Computed values

At the rev-vdW-DF2 on r²SCAN+rVV10 geometries level, Sr adatom on a free-standing 1T-HfSe2 monolayer containing a single top-layer Se vacancy (remark: the same calculation in r2SCAN+rVV10 missed its lab check) shows a binding energy (at its deepest site, against the free atom, positive if bound) of 2.92 eV and an energy relative to an adatom on the pristine sheet (at its deepest site) of 0.23 eV. According to rev-vdW-DF2 on r²SCAN+rVV10 geometries, Ca/1H-WS2 free-standing monolayer with two adjacent top-face S monovacancies (one Ca atom) (remark: the same calculation in r2SCAN+rVV10 missed its lab check; at its deepest site the atom has taken the place of one S, which it pushed off) has a binding energy (at its deepest site, against the free atom, positive if bound) of 3.50 eV and an energy relative to an adatom on the pristine sheet (at its deepest site) of -2.64 eV. At the RPBE on rescaled r²SCAN geometries level, a pair of O atoms occupying interstitial sites in molybdenum (space group Im-3m) (2.53 Å pair in a 108-site cell, 5 Mo in the first shell of each O, 1 host atom common to both) (remark: not checked against measurements; the interaction reaches far, so further shells and periodic images may matter) shows a binding energy (positive if they attract) of 0.589 eV. According to PBEsol on rescaled r²SCAN geometries, the substitutional-interstitial Si-C pair (Si on the Cu site) in copper dialuminide (space group I4/mcm) (θ-type cell of 96 sites, r = 5.62 Å, zero common host neighbours, 4 Al around C) (remark: not checked against measurements; the lone Si has another site of nearly the same energy; may not be converged with the k-mesh) has a binding energy (positive if they attract) of -0.007 eV. According to r²SCAN+rVV10, one Cs atom on free-standing monolayer 1H-MoTe2 with one Mo vacancy (remark: this method missed its lab check) has a binding energy (at its deepest site, against the free atom, positive if bound) of 2.69 eV, an energy relative to the free atom (at the transition state for passing through) of 1.50 eV, an energy relative to bulk Cs (at its deepest site) of -1.91 eV, an energy relative to bulk Cs (at the transition state for passing through) of 2.28 eV, an energy relative to an adatom on the pristine sheet (at its deepest site) of -0.97 eV and an energy relative to an adatom on the pristine sheet (at the transition state for passing through) of 3.22 eV. According to r²SCAN+rVV10, an isolated Ca atom on suspended single-layer h-BN containing a hexavacancy (one hexagonal ring removed) (remark: this method missed its lab check) has a binding energy (at its deepest site, against the free atom, positive if bound) of 6.36 eV, an energy relative to bulk Ca (at its deepest site) of -4.13 eV and an energy relative to an adatom on the pristine sheet (at its deepest site) of -6.17 eV. According to r²SCAN+rVV10, an isolated Si atom on free-standing pristine single-layer 1H-WSe2 (remark: barely checked against measurements; a lower state that displaces an atom of the sheet isn't counted) has a binding energy (at its deepest site, against the free atom, positive if bound) of 1.21 eV. At the HSE06+rVV10 on r²SCAN+rVV10 geometries level, Pb/1H-MoSe2 free-standing monolayer with one Se2 double vacancy, both Se atoms of a column removed (one Pb atom) (remark: the same calculation in r2SCAN+rVV10 missed its lab check) shows a binding energy (at its deepest site, against the free atom, positive if bound) of 3.35 eV and an energy relative to an adatom on the pristine sheet (at its deepest site) of -2.28 eV. At the HSE06-D3(BJ) on r²SCAN+rVV10 geometries level, one S atom on free-standing monolayer 1H-MoS2 with two S vacancies, one in each face and as close as they can be (remark: barely checked against measurements) shows a binding energy (at its deepest site, against the free atom, positive if bound) of 6.41 eV and an energy relative to an adatom on the pristine sheet (at its deepest site) of -4.33 eV. At the RPBE on r²SCAN+rVV10 geometries level, individual Mg atom on a free-standing 1H-MoSe2 monolayer in which O occupies one Se site of the upper Se plane (remark: the same calculation in r2SCAN+rVV10 missed its lab check) shows a binding energy (at its deepest site, against the free atom, positive if bound) of 0.56 eV, an energy relative to the free atom (at the transition state for passing through) of 3.46 eV, an energy relative to an adatom on the pristine sheet (at its deepest site) of -0.55 eV and an energy relative to an adatom on the pristine sheet (at the transition state for passing through) of 3.47 eV. At the r2SCAN level, the C_i-N_i defect pair in cobalt (space group Fm-3m) (supercell with 108 lattice sites) (remark: not checked against measurements; r2SCAN overstates cobalt's moment) shows a binding energy (of the most stable configuration found, positive if they attract) of 0.205 eV. According to RPBE on rescaled r²SCAN geometries, the F_Al–O_i pair (with F off-center) in aluminum (space group Fm-3m) (108-site supercell, F–O distance 3.21 Å, no shared host neighbors, F coordinated by 3 Al and O by 3 Al) (remark: not checked against measurements; may include binding to the vacancy beside F; the interaction reaches far, so further shells and periodic images may matter) has a binding energy (positive if they attract) of 0.225 eV. According to RPBE-D3(0) on r²SCAN+rVV10 geometries, one H atom on free-standing graphene with a four-atom hole (one C and its three neighbours) (remark: barely checked against measurements) has a binding energy (at its deepest site, against the free atom, positive if bound) of 2.56 eV, an energy relative to ½ H2 (at its deepest site) of -0.28 eV and an energy relative to an adatom on the pristine sheet (at its deepest site) of -1.73 eV. At the r²SCAN+rVV10 level, Cd single atom on defective free-standing 1H-MoSe2 monolayer with a seven-atom vacancy (1 Mo + its 6 Se neighbours) (remark: this method missed its lab check; the empty opening is metastable) shows a binding energy (at its deepest site, against the free atom, positive if bound) of 3.57 eV, an energy relative to bulk Cd (at its deepest site) of -2.24 eV and an energy relative to an adatom on the pristine sheet (at its deepest site) of -3.32 eV. At the PBEsol on rescaled r²SCAN geometries level, the C_Ni–H_i pair (with C off-center) in nickel monosilicide (space group Pnma) (MnP-type structure, 96-site supercell, separation 2.71 Å, 1 shared host neighbour, C with 4 Si and 1 Ni neighbours, H with 3 Ni and 2 Si neighbours) (remark: not checked against measurements; may include binding to the vacancy beside C; the interaction reaches far, so further shells and periodic images may matter) shows a binding energy (positive if they attract) of 0.046 eV. At the HSE06+rVV10 on r²SCAN+rVV10 geometries level, individual Ga atom on a free-standing 1H-MoTe2 monolayer in which O occupies one Te site of the upper Te plane (remark: the same calculation in r2SCAN+rVV10 missed its lab check) shows a binding energy (at its deepest site, against the free atom, positive if bound) of 2.46 eV, an energy relative to the free atom (at the transition state for passing through) of 0.19 eV, an energy relative to an adatom on the pristine sheet (at its deepest site) of -0.82 eV and an energy relative to an adatom on the pristine sheet (at the transition state for passing through) of 1.83 eV.